DFT results

formula	symmetry	case	method	remark	result
Rb2VCl3F	Immm, #71	-	r2SCAN	not the ground state	lowest zone-centre optic mode frequency (negative when imaginary) 47.29 cm-1
Ba2Mg2SeS3	Pmm2, #25	-1% uniaxial strain along [001]	r2SCAN	-	lowest zone-centre optic mode frequency (negative when imaginary) 49.83 cm-1; average high-frequency dielectric constant 4.726; long-wavelength index of refraction (isotropic average) 2.174
SrCaO4	C2	-	PET-MAD-S 1.6 (machine-learned potential)	-	lowest zone-centre optic mode frequency (negative when imaginary) 131.5 cm-1; isotropic average of the lattice thermal conductivity tensor at room temperature 5.671 W/(m K); isotopically pure lattice thermal conductivity κ_pure at room temperature, averaged over x, y and z 5.692 W/(m K)
HgBeZn2S2Se2	P2, #3	+1.5% shear strain between [001] and [010]	PBEsol	-	lowest zone-centre optic mode frequency (negative when imaginary) 46.89 cm-1
CsCd4Bi3	P4/mmm, #123	-	PBEsol	-	lowest zone-centre optic mode frequency (negative when imaginary) -29.45 cm-1
FeCu4S4	I-42m, #121	+3% uniaxial strain along [001]	PBEsol	-	lowest zone-centre optic mode frequency (negative when imaginary) 86.44 cm-1
Zr2S3Te	P3m1	on the lattice of Pt2S3Te	HSE06+D3(BJ)	doubtful: it relaxed to a cell whose proportions differ from the given one's by over 8%	lowest zone-centre optic mode frequency (negative when imaginary) 90.81 cm-1
SrLi6F8	R-3, #148	-	PBEsol	-	lowest zone-centre optic mode frequency (negative when imaginary) 129.6 cm-1; average high-frequency dielectric constant 2.088; long-wavelength index of refraction (isotropic average) 1.445; extraordinary minus ordinary refractive index -0.002
YNiHgGe2	I-4m2, #119	+1.5% biaxial strain in the (001) plane	HISS	-	lowest zone-centre optic mode frequency (negative when imaginary) 27.21 cm-1
Zn6SnO8	Fm-3m, #225	-	r2SCAN	-	lowest zone-centre optic mode frequency (negative when imaginary) 60.93 cm-1; average high-frequency dielectric constant 4.403; long-wavelength index of refraction (isotropic average) 2.098; extraordinary minus ordinary refractive index 0.000
Cu3Au-type TiPt3	-	-	optB88-vdW	-	lowest zone-centre optic mode frequency (negative when imaginary) 92.91 cm-1
Ca3Bi2 (tricalcium dibismuthide)	P-3m1, #164	-	r2SCAN	doubtful: it relaxed to a cell whose proportions differ from the given one's by over 8%	lowest zone-centre optic mode frequency (negative when imaginary) 58.53 cm-1
InSiTe3	P-31m, #162	+2.4% biaxial strain in the (0001) plane, other dimensions held	MACE-MPA-0+D3(BJ) (machine-learned potential)	-	lowest zone-centre optic mode frequency (negative when imaginary) 37.03 cm-1
K3LuTa2O8	P-3m1, #164	-	PBEsol	-	lowest zone-centre optic mode frequency (negative when imaginary) -33.62 cm-1; average high-frequency dielectric constant 3.221; long-wavelength index of refraction (isotropic average) 1.795; extraordinary minus ordinary refractive index 0.034
MgZn3SSe3	Pmm2, #25	-	PBEsol	-	lowest zone-centre optic mode frequency (negative when imaginary) 57.07 cm-1; average high-frequency dielectric constant 6.362; long-wavelength index of refraction (isotropic average) 2.522
CSi3	C2/m, #12	-	r2SCAN	-	lowest zone-centre optic mode frequency (negative when imaginary) 122.2 cm-1
MnFeCoSn	Pmmm, #47	on the lattice of MnCoRuSn	PBEsol	-	lowest zone-centre optic mode frequency (negative when imaginary) 75.70 cm-1
NbVCN	P-6m2, #187	-	PBEsol	-	lowest zone-centre optic mode frequency (negative when imaginary) 139.9 cm-1
ScAs3Se6	R3m, #160	-	PET-OMAD-S+D3(BJ) (machine-learned potential)	-	lowest zone-centre optic mode frequency (negative when imaginary) 30.47 cm-1
InBNAs	R3m, #160	-	PBEsol	-	lowest zone-centre optic mode frequency (negative when imaginary) 103.9 cm-1
Hg4ZnSe2Te3	Imm2, #44	-	Stillinger-Weber (force field)	-	lowest zone-centre optic mode frequency (negative when imaginary) 32.80 cm-1
Cu5Pb	R32, #155	-	SevenNet-0 (machine-learned potential)	-	lowest zone-centre optic mode frequency (negative when imaginary) -46.25 cm-1
Nb4B2SnTe	P-6m2, #187	+2.4% uniaxial strain along [11-20], other dimensions held	r2SCAN	-	lowest zone-centre optic mode frequency (negative when imaginary) 84.33 cm-1
Li2InGaSe4	I-4, #82	on the lattice of Li2InGaS4	HSE06	-	lowest zone-centre optic mode frequency (negative when imaginary) 55.81 cm-1